First-principles data

* BaCu2Ga in R-3m, r2SCAN structure: r2SCAN ballistic conductance per area (across the (0001) plane) 0.189 ×10¹⁵ S/m², ballistic conductance per area (across the (10-10) plane) 0.629 ×10¹⁵ S/m², ballistic conductance per area (across the (11-20) plane) 0.609 ×10¹⁵ S/m², ballistic conductance per area (across the (10-11) plane) 0.619 ×10¹⁵ S/m²
* amorphous In-Ga-Zn-O (In:Ga:Zn = 1:3:2), O atom (bonded to 1 In, 1 Ga and 1 Zn; 2.87 Å from the defect) at interstitial H (charge +1; as a hydroxyl; nearest metals Ga at 2.5 Å, Ga at 2.6 Å, In at 2.9 Å, In at 3.3 Å and Zn at 3.5 Å): LAK on r²SCAN geometries (remark: such values missed their lab check; a learned potential made the glass) quadrupole coupling C_Q of ¹⁷O 5.18 MHz